First-principles data

When a nickel-on-magnesium substitution (NiMg) (site 1 of 2) in clinopyroxene magnesium metagermanate (C2/c) (1 out of 8) is calculated with HSE06, the substitution energy is 2.84 eV.
We ran LDA on a barium-on-strontium substitution (BaSr) in Ca<sub>2</sub>N<sub>4</sub>SrW (Pmn2<sub>1</sub>) (1 out of 4) (remark: doubtful: it includes the strain energy of another functional's geometry) and found that its substitution energy is 0.32 eV.
When a potassium-on-lanthanum substitution (KLa) in Al<sub>2</sub>BaLaO<sub>6</sub> (Fm-3m) (1 out of 4) is calculated with GGA-PBEsol, the substitution energy is 7.81 eV.
When an iron-on-palladium substitution (FePd) (next to 4 Mn and 8 Pt) in MnPd<sub>3</sub>Pt<sub>4</sub> (C2/m) (1 out of 12) is calculated with SevenNet-0 (machine-learned potential), the substitution energy is 0.41 eV.